compound  symmetry  case  experimental value  functional  result
CuFGeP  P4/mmm  -  -  DFT-PBE  density 5.044 g/cm³; mean distance to the nearest neighbour 2.232 Å; lattice constant a 3.705 Å; lattice constant c 4.463 Å; mean distance from the Ge site to its 2 nearest neighbours 2.232 Å
RuCu2Al  Fm-3m  -  -  DFT-PBEsol  volume 12.6 Å³ per atom
GeO6Si2  C222  under uniaxial strain of +3% in the [010] direction  -  PBE0@PBE  calculated smallest direct gap 7.303 eV
18H-SiC  P3m1  -  SiC (4H, P63mc): band gap = 3.26 eV (below 5 K)  PBE0@PBE  calculated band gap 3.59 eV